DFT results

## Heusler Co₂FeGe(110) (Fm3̄m, No. 225), 6.0 Å thick film
DFT (PBEsol) results
E_vac − EF: 4.8 eV

## MoW(001) (P2₁/m, No. 11), 10.4 Å thick film
DFT-LDA results
E_vac − EF: 4.4 eV

## AgCoSn₂(010) (Pmn2₁, No. 31), 20.7 Å thick film
r2SCAN meta-GGA results
E_vac − EF: 4.6 eV

## ε-FeSi (P213), (001) surface, 4.4 Å film
DFT (PBEsol) results
remark: doubtful
E_vac − EF: 4.6 eV

## HfTi₃(100) (Imm2, No. 44), 7.5 Å thick film
DFT (PBE) results
E_vac − EF: 2.6 eV

## Cu3Al2 (C2/m), (001) surface, 12.7 Å film
PBE+D3(BJ) results
E_vac − EF: 4.2 eV

## L11 PdPt(112̄0), 9.8 Å thick film
DFT (PBE) results
E_vac − EF: 5.0 eV

## YSc (P-6m2), (11-20) surface, 6.9 Å film
DFT (PBEsol) results
E_vac − EF: 3.0 eV

## Al₂BP₃(100) (I4̄m2, No. 119), 5.4 Å thick film
DFT (PBEsol) results
E_vac − EF: 5.3 eV

## CTa, thin film exposing the (001) face, thickness ≈ 9 Å, Nb substituted for the outermost Ta
DFT (PBEsol) results
E_vac − EF: 3.6 eV

## HfV3 (Cmmm), (010) surface, 9.2 Å film
DFT (PBEsol) results
E_vac − EF: 4.3 eV

## half-Heusler PdSnZr(110), 11.2 Å thick film
vdW-DF-cx results
E_vac − EF: 4.2 eV

## SrAg2Hg (Cmcm), (001) surface, 11.3 Å film
r2SCAN meta-GGA results
E_vac − EF: 3.6 eV

## HfPtSe₂Te₂ (Pm, No. 6), 2D form, 2 layers thick
PBE+D3(BJ) results
remark: doubtful
E_vac − EF: 4.3 eV

## WMoTe4 (Pmn21), sheet, 1 layer
rev-vdW-DF2 results
E_vac − EF: 4.6 eV

## φ-AgIn₂(101), 4.3 Å thick film
DFT (PBEsol) results
E_vac − EF: 4.2 eV

## Al₅Ni₂(112̄0) (R3̄m, No. 166), 7.1 Å thick film
DFT (PBE) results
E_vac − EF: 4.3 eV

## CoPt(001) (Pmma, No. 51), 13.7 Å thick film
DFT (PBEsol) results
E_vac − EF: 5.4 eV

## Au6Ag (C2/m), (001) surface, 6.4 Å film
DFT (PBEsol) results
E_vac − EF: 5.1 eV

## Ag₃Zn(111) (Pm3̄m, No. 221), 9.2 Å thick film
DFT (PBEsol) results
E_vac − EF: 4.7 eV

## δ1-MoN(112̄0), 5.7 Å thick film
DFT (PBE) results
E_vac − EF: 4.4 eV
measured: MoN (phase not stated): work function 5.33 eV (capacitor top electrode material)

## ε-Cu3Sn (Pmmn), (100) surface, 4.3 Å film
DFT (PBEsol) results
E_vac − EF: 4.6 eV

## GeSiW(010) (Cm, No. 8), 6.9 Å thick film
DFT (PBEsol) results
E_vac − EF: 4.4 eV

## AsLiMn(100) (P4/nmm, No. 129), 9.6 Å thick film
DFT (PBEsol) results
remark: not the ground state
E_vac − EF: 3.4 eV